crystal; symmetry; method; result
Ni4AuAgSn4; Pm; optB88-vdW; N(E) within ~0.2 eV of EF 0.412 states/eV per atom
Ti2RhAl; P4/mmm; PW91; "N(E) within ~0.2 eV of EF 1.082 states/eV per atom; Fermi-surface average of vF 3.278 10⁵ m/s"
CuIn2; Fm-3m; r2SCAN; "N(E) within ~0.2 eV of EF 0.324 states/eV per atom; Fermi-surface average of vF 13.15 10⁵ m/s"
Ta4WCN4; P3m1; LDA; N(E) within ~0.2 eV of EF 0.208 states/eV per atom